Pu3Ga [Pm-3m] | r2SCAN (remark: not the ground state) | N(E) within ~0.2 eV of E<sub>F</sub>: 0.909 states/eV per atom | mean Fermi velocity ⟨v<sub>F</sub>⟩: 2.256 10⁵ m/s | DOS spin polarization near E<sub>F</sub>: 47.30 % | maximum site-projected spin moment: 5.548 μB
ScZnSn [Pnma], (010) surface, 8.6 Å film | HSEsol | N(E) within ~0.2 eV of E<sub>F</sub>: 0.442 states/eV per atom
AuAgCuIn [P3m1], (11-20) surface, 6.0 Å film | HSE06 (remark: doubtful) | N(E) within ~0.2 eV of E<sub>F</sub>: 0.275 states/eV per atom
ScCu4P2, (11-20) film, about 8 Å thick (on the ordered crystal's own axes), with Co for the outermost Cu | r2SCAN | N(E) within ~0.2 eV of E<sub>F</sub>: 0.378 states/eV per atom | DOS spin polarization near E<sub>F</sub>: -44.58 % | maximum site-projected spin moment: 1.795 μB
SrGaN (strontium gallium nitride) [P4/nmm], (100) slab, 7.5 Å film | PBEsol | N(E) within ~0.2 eV of E<sub>F</sub>: 0.299 states/eV per atom
intermetallic Ba<sub>2</sub>MgAu<sub>6</sub>Al, film with its surfaces parallel to the (11-20) planes, about 10 Å thick (on the ordered crystal's own axes) | GAM | N(E) within ~0.2 eV of E<sub>F</sub>: 0.441 states/eV per atom
intermetallic MnIr<sub>2</sub>Al<sub>4</sub> [R-3m], (0001) slab, 6.7 Å film | rev-vdW-DF2 | N(E) within ~0.2 eV of E<sub>F</sub>: 0.663 states/eV per atom | DOS spin polarization near E<sub>F</sub>: -47.68 % | maximum site-projected spin moment: 3.016 μB
RhAl<sub>4</sub>Ge (rhodium aluminum germanide) [I4<sub>1</sub>/amd], (110) slab, 8.4 Å film | PBEsol | N(E) within ~0.2 eV of E<sub>F</sub>: 0.315 states/eV per atom
Ti<sub>3</sub>Te<sub>2</sub> (titanium telluride) [I4/mmm], two-dimensional crystal, 2 layers | LDA | N(E) within ~0.2 eV of E<sub>F</sub>: 0.858 states/eV per atom
Pt5Cu6Zn [Immm], (001) surface, 5.7 Å film | vdW-DF3-opt2 | N(E) within ~0.2 eV of E<sub>F</sub>: 0.580 states/eV per atom
TiNb2CN2 [I4/mmm], (110) surface, 4.3 Å film | EV93 (remark: doubtful) | N(E) within ~0.2 eV of E<sub>F</sub>: 0.535 states/eV per atom
CuGe (copper germanide) [P6<sub>3</sub>/mmc], (10-10) slab, 13.1 Å film | HSE06 | N(E) within ~0.2 eV of E<sub>F</sub>: 0.360 states/eV per atom